Simulation summary

Compound & Space group & Theory & Remark & Result \\
\hline
Sc3RhC4 & Immm & DFT (r2SCAN) & - & imaginary dielectric function ε$_2$ (interband only) at 0.5 eV 6.6; imaginary dielectric function ε$_2$ (interband only) at 0.75 eV 6.9; imaginary dielectric function ε$_2$ (interband only) at 1 eV 12; imaginary dielectric function ε$_2$ (interband only) at 1.25 eV 14; imaginary dielectric function ε$_2$ (interband only) at 1.5 eV 14; imaginary dielectric function ε$_2$ (interband only) at 2 eV 18 \\
La2PdAl3 & R-3m & DFT (r2SCAN) & - & atomic volume 21 Å^3/atom \\
C12H10Li2N4O10 & P21/m & r²SCAN+rVV10 & - & electron effective mass at 3° from the a axis 2.0 m_e; effective electron mass in the b direction 11 m_e; electron effective mass at 3° from the normal to the ab plane 16 m_e \\
Pr$_3$WO$_9$B & P6$_3$ & DFT (r2SCAN) & 4f levels left out & calculated E$_{gap}$ 3.8 eV \\
LaBePuN3 & P-1 & DFT (r2SCAN) & - & magnetic polarization J 0.53 T \\
FeMnLiO$_4$ & Imma & r²SCAN+U & - & atomic volume 10 Å^3/atom \\
Sr4O(SeO3)Se2 & Pm & DFT (r2SCAN) & - & effective electron mass in the b direction 0.39 m_e; a-axis electron effective mass 0.58 m_e; conduction-band effective mass normal to the (001) plane 1.0 m_e \\
ErTl$_2$F$_5$ & Immm & DFT (r2SCAN) & - & effective electron mass in the c direction 0.46 m_e; effective electron mass in the b direction 0.73 m_e; a-axis electron effective mass 0.89 m_e \\
PbLiSbS$_3$ & P2$_1$/m & DFT (r2SCAN) & - & formation energy per atom -0.7 eV per atom \\
HgCr(SeO4)2 & C2/m & DFT (r2SCAN) & - & abs(m$_{spin}$) on Hg (SOC) 0.35 μ_B; abs(m$_{spin}$) on Cr (SOC) 2.37 μ_B \\
Cr$_2$P$_4$O$_{13}$ & P2$_1$/c & r²SCAN+U & - & Weiss temperature θ$_W$ 2.3 K \\
InCuNa$_2$F$_8$ & P$\bar{1}$ & r²SCAN with spin–orbit coupling & - & spin splitting of the valence band 0.00 meV; valence-band spin-splitting strength α$_v$ 0.00 eV Å; CB spin splitting 0.00 meV; spin-splitting coefficient α$_{CB}$ 0.00 eV Å \\
FePt6Cu5 & Immm & DFT (r2SCAN) & - & nearest-neighbour Fe–Pt distance 2.62 Å; nearest-neighbour Pt–Cu distance 2.63 Å \\
Mg$_2$YLa & P4/mmm & DFT (r2SCAN) & - & nearest-neighbour Y–Mg distance 3.29 Å; nearest-neighbour La–Mg distance 3.46 Å \\
AuAg$_3$Sr$_2$ & Cm & DFT (r2SCAN) & - & DOS at the Fermi level 0.33 per eV per atom \\
ZrMg$_6$O$_8$ & Fm$\bar{3}$m & DFT (r2SCAN) & - & ΔE(VB1–VB2) 0.00 eV \\
Sc2Pd8Te & P4/mmm & DFT (r2SCAN) & - & imaginary dielectric function ε$_2$ (interband only) at 0.5 eV 11; imaginary dielectric function ε$_2$ (interband only) at 0.75 eV 12; imaginary dielectric function ε$_2$ (interband only) at 1 eV 27; imaginary dielectric function ε$_2$ (interband only) at 1.25 eV 47; imaginary dielectric function ε$_2$ (interband only) at 1.5 eV 38; imaginary dielectric function ε$_2$ (interband only) at 2 eV 31 \\
Al$_3$Ag$_4$Y$_2$ & Fmmm & DFT (r2SCAN) & - & free-carrier plasma energy without interband screening 4.38 eV; smallest eigenvalue of the unscreened plasma frequency tensor 3.78 eV; ħω of the lowest plasmon 12.21 eV; −ε$_1$/ε$_2$ at 633 nm 0.04; solar absorptivity of the opaque material 40 %; visible light transmission (VLT) through a 10 nm film 22 % \\
AuAgSrBa & Amm2 & DFT (r2SCAN) & - & bulk modulus K 32 GPa \\
Zn$_2$RhBa & R$\bar{3}$m & DFT (r2SCAN) & - & resistivity × MFP, worst axis 50.1 ×10⁻¹⁶ Ω m² \\
Pt$_6$HfMg & P4/mmm & DFT (r2SCAN) & - & bulk modulus K 227 GPa \\
Ta5Mn & P4/mmm & DFT (r2SCAN) & - & absorption cross section per particle volume (C$_{abs}$/V) for a small sphere immersed in water, 400 to 700 nm 13 μm²/μm³; absorption cross section per particle volume (C$_{abs}$/V) for a small sphere immersed in water, 700 to 1350 nm 5.1 μm²/μm³ \\
InPtMgCa & Amm2 & DFT (r2SCAN) & - & atomic volume 22 Å^3/atom \\
PdTi$_2$As$_2$ & P6$_3$/mmc & DFT (r2SCAN) & - & nearest-neighbour Pd–As distance 2.32 Å; nearest-neighbour Ti–As distance 2.64 Å \\
LaAlSi & I41md & DFT (r2SCAN) & - & n(Si 3p) per atom summed over filled states 3.0; silicon 3p band centre (filled states only, Fermi level at zero) -3.04 eV \\
MnTlGe$_2$Cl$_8$ & P$\bar{1}$ & r²SCAN+U+rVV10 & - & magnetic moment 0.0 Bohr magnetons per atom \\
TlPaCl6 & C2/m & r²SCAN with spin–orbit coupling & - & spin splitting of the valence band 0.00 meV; valence-band spin-splitting strength α$_v$ 0.00 eV Å; CB spin splitting 0.00 meV; spin-splitting coefficient α$_{CB}$ 0.00 eV Å \\
TiIn2 & Cmmm & DFT (r2SCAN) & - & mean Bader charge on titanium atoms 0.99 e; mean Bader charge on indium atoms -0.49 e \\
CuPd$_3$Ca$_3$ & Cmcm & DFT (r2SCAN) & - & color coordinate L* 77; redness (a*) 0.00; CIE 1976 b* coordinate 9; C* (CIELAB color) 9 \\
InMnLiCl$_6$ & P4$_2$nm & r²SCAN+U & - & magnetic moment 0.0 Bohr magnetons per atom \\
InAu$_4$Ca$_2$Ge$_3$ & P$\bar{4}$m2 & DFT (r2SCAN) & - & average Bader volume of Ca 14.7 Å^3; average Bader volume of Au 26.0 Å^3; average Bader volume of In 20.4 Å^3; average Bader volume of Ge 19.5 Å^3 \\
NbNiO$_4$ & P2/c & r²SCAN+U & - & E$_{hull}$ 109 meV/atom; calculated density 5.75 g/cm³ \\